Simulation summary

1. MoSeTe [Pnnm], sheet, 2 layers: rVV10 ionization potential 5.03 eV
2. alpha-lithium iridate, (010) surface plane, 12.6 Å film: HISS+SOC (remark: doubtful: this k-mesh is coarse for a metal) ionization potential 6.92 eV
3. AgAlSe2 (silver aluminium diselenide) [R-3m], (11-20) surface plane, 3.7 Å film: HSE06 hybrid DFT ionization potential 6.57 eV
4. GeTe2 (germanium ditelluride), slab model of the (001) surface, about 12 Å thick, with Se for the outermost Te: optB86b-vdW ionization potential 5.30 eV
5. HfCdF6, slab model of the (001) surface, about 8 Å thick: optPBE-vdW ionization potential 10.11 eV
6. In2Al3P5 [R3m], (11-20) surface, 4.0 Å film: PBEsol+D3(BJ) ionization potential 5.85 eV
7. Rb2LiAlH6 [Fm-3m], (110) surface, 11.3 Å film: HISS ionization potential 5.30 eV
8. Ag2MgGeO4 [I-4], (100) surface plane, 7.5 Å film: HSE06 hybrid DFT ionization potential 7.00 eV
9. orthorhombic perovskite calcium hafnium sulfide, (100) surface plane, 7.0 Å film: HSEsol ionization potential 6.56 eV
10. AlGa5P4As2 [Cm], (010) surface plane, 17.5 Å film: r²SCAN+D3(BJ)-ATM ionization potential 5.48 eV
11. BaPbF6 (barium hexafluoroplumbate(IV)) [R-3], (11-20) surface plane, 11.1 Å film: sX-LDA ionization potential 11.40 eV
12. Cd5S3Se2 [Imm2], (100) surface plane, 8.4 Å film: PBEsol+D3(BJ) ionization potential 5.86 eV